crystal	case	method	remark	result
bare copper(111)	reaction HfCp(NMe2)3 → Hf(NMe2)3* + C5H5* (HfCp(NMe2)3 = (cyclopentadienyl)tris(dimethylamido)hafnium), 0.88 nm² cell, gas at 10 Pa	transition-state theory on optB88-vdW//r²SCAN+rVV10	r2SCAN+rVV10 missed its lab check on sticking probabilities; a lower path may exist; crowded by its periodic images; with estimated vibrations	log10 of the rate constant of the reaction from the adsorbed state in s⁻¹ (250 °C) 1.8
the transition state of the gas-phase protolysis SiH(CH3)3 + CH3OH → SiH(CH3)2(OCH3) + CH4	singlet path	ωB97X-D3(BJ)	-	magnitude of the imaginary frequency 1037 cm-1; total Hirshfeld charge on the first reactant's atoms -0.13 e